[SevenNet-0 (machine-learned potential)] Pb2FeNbO6 in P4/mmm, +1% biaxial strain in the (100) plane: elastic strain energy = 2.168 meV/atom, average in-plane normal stress (+ tensile, − compressive) = 2.560 GPa
[r2SCAN+rVV10] InGaNSb in Cm: unit cell dimension a = 17.75 Å, cell length b = 3.242 Å, lattice constant c = 5.824 Å, theoretical density = 6.465 g/cm^3, mean NN distance = 2.187 Å, angle β between the conventional lattice vectors a and c = 101.0 °
[DFT-PBE] Mg2Mn2SeTe3 in P3m1 (remark: not the ground state): heat of formation = -0.51 eV per atom
[DFT-PBEsol] Ba2SrTeO6 in R-3: minimum optical phonon frequency ω_min at the Γ point (imaginary modes negative) = 38.32 cm^-1, mean clamped-ion dielectric constant = 3.964, orientationally averaged refractive index in the long-wavelength limit = 1.991, birefringence n∥ − n⊥ relative to the optic axis = -0.018
[DFT-PBEsol] In3Al2GaSe4Te2, freestanding sheet: unit cell dimension a = 3.965 Å, cell length b = 20.49 Å, mean NN distance = 2.529 Å, thickness t measured between outermost atomic centres = 5.556 Å, shortest bond length from Ga to its first coordination sphere = 2.435 Å, distance from Ga to its farthest first-shell neighbor = 2.605 Å
[GW (G0W0 from PBE)] ZrNF in F-43m, +0.5% uniaxial strain along [001]: calculated smallest direct gap = 4.956 eV
[DFT-PBE] MgCdAl4O8 in F-43m (remark: doubtful: it includes the strain energy of another functional's geometry): heat of formation = -2.70 eV per atom
[PBE+D3(BJ)] In3Al2As3P2 in R3m: V/N = 25.4 Å³/atom
[DFT-PBEsol] KAg3Se2 in C2/m, +2.4% biaxial strain in the (010) plane: elastic strain energy = 4.723 meV/atom, average in-plane normal stress (+ tensile, − compressive) = 1.320 GPa
[DFT-PBEsol] K2TaNbO6 in P4/mmm, +5.4% shear strain between [001] and [100]: mean NN distance = 2.142 Å, shortest bond length from O to its first coordination sphere = 1.992 Å, distance from O to its farthest first-shell neighbor = 1.997 Å
[DFT-PBE] GaAlAsSb in Pmm2: unit cell dimension a = 4.232 Å, cell length b = 4.241 Å, lattice constant c = 5.972 Å, theoretical density = 4.545 g/cm^3, mean NN distance = 2.560 Å, shortest bond length from Al to its first coordination sphere = 2.521 Å
[DFT-PBEsol] CaLaMn2O6 in Fm-3m: V/N = 10.9 Å³/atom